First-principles data

Task: estimate the r²SCAN+rVV10 result for CsTlGa2I8 (space group P-3).
Answer: ⟨q_Bader⟩(Cs) 0.87 e, ⟨q_Bader⟩(Tl) 0.61 e, ⟨q_Bader⟩(Ga) 1.05 e and ⟨q_Bader⟩(I) -0.45 e

Task: estimate the r²SCAN+U result for Tl4NpO5 (space group I4/m).
Answer: ⟨q_Bader⟩(Tl) 0.70 e, ⟨q_Bader⟩(Np) 2.79 e and ⟨q_Bader⟩(O) -1.12 e

Task: estimate the r²SCAN+rVV10 result for Ta3Te4S2 (space group P3m1).
Answer: ⟨q_Bader⟩(Ta) 1.46 e, ⟨q_Bader⟩(Te) -0.60 e and ⟨q_Bader⟩(S) -1.00 e

Q: What does r2SCAN give for LaCrSi2 (space group Cmcm)?
A: The ⟨q_Bader⟩(La) is 1.43 e, the ⟨q_Bader⟩(Cr) is 0.46 e and the ⟨q_Bader⟩(Si) is -0.94 e.

Task: estimate the r2SCAN result for Ca4Mg (space group I4/m).
Answer: ⟨q_Bader⟩(Ca) 0.84 e and ⟨q_Bader⟩(Mg) -3.37 e

Q: What does r2SCAN give for Sr2Pt4P3 (space group I-4m2)?
A: The ⟨q_Bader⟩(Sr) is 1.43 e, the ⟨q_Bader⟩(Pt) is -0.53 e and the ⟨q_Bader⟩(P) is -0.25 e.

Q: What does r2SCAN give for ordered Mg0.5Zn0.5S (space group P-4m2)?
A: The ⟨q_Bader⟩(Mg) is 1.67 e, the ⟨q_Bader⟩(Zn) is 0.97 e and the ⟨q_Bader⟩(S) is -1.32 e.

Q: What does r2SCAN give for SrY4Si3O13 (space group P6_3)?
A: The ⟨q_Bader⟩(Sr) is 1.63 e, the ⟨q_Bader⟩(Y) is 2.30 e, the ⟨q_Bader⟩(Si) is 3.30 e and the ⟨q_Bader⟩(O) is -1.60 e.

Task: estimate the r2SCAN result for HfPt6Cu5 (space group Cmmm).
Answer: ⟨q_Bader⟩(Hf) 1.95 e, ⟨q_Bader⟩(Pt) -0.60 e and ⟨q_Bader⟩(Cu) 0.33 e

Q: What does r2SCAN give for Ti5TaC3 (space group C2/m)?
A: The ⟨q_Bader⟩(Ti) is 1.31 e, the ⟨q_Bader⟩(Ta) is 0.47 e and the ⟨q_Bader⟩(C) is -2.34 e.

Task: estimate the r2SCAN result for Ti2Ta8Ru (space group C2/m).
Answer: ⟨q_Bader⟩(Ti) 1.00 e, ⟨q_Bader⟩(Ta) -0.04 e and ⟨q_Bader⟩(Ru) -1.70 e

Q: What does r²SCAN+U+rVV10 give for NaTlMnCl4 (space group P2_1/m)?
A: The ⟨q_Bader⟩(Na) is 0.89 e, the ⟨q_Bader⟩(Tl) is 0.78 e, the ⟨q_Bader⟩(Mn) is 1.38 e and the ⟨q_Bader⟩(Cl) is -0.76 e.

Q: What does r2SCAN give for UIrSi3 (space group I4mm)?
A: The ⟨q_Bader⟩(U) is 1.61 e, the ⟨q_Bader⟩(Ir) is -2.50 e and the ⟨q_Bader⟩(Si) is 0.30 e.

Q: What does r²SCAN+U give for Mn2O(PO4) (space group C2/c)?
A: The ⟨q_Bader⟩(Mn) is 1.74 e, the ⟨q_Bader⟩(P) is 3.89 e and the ⟨q_Bader⟩(O) is -1.47 e.

Task: estimate the r2SCAN result for CsRe3O6F10 (space group P-1).
Answer: ⟨q_Bader⟩(Cs) 0.97 e, ⟨q_Bader⟩(Re) 3.22 e, ⟨q_Bader⟩(O) -0.70 e and ⟨q_Bader⟩(F) -0.64 e

Task: estimate the r2SCAN result for CaCo2GeC (space group Cmcm).
Answer: ⟨q_Bader⟩(Ca) 1.41 e, ⟨q_Bader⟩(Co) -0.01 e, ⟨q_Bader⟩(Ge) -0.37 e and ⟨q_Bader⟩(C) -1.01 e